| compound | space group | theory | average distance from the Mo site to its 8 nearest neighbors [Å] |
|---|---|---|---|
| MoW3 | P2/m | DFT-PBE | 2.753 |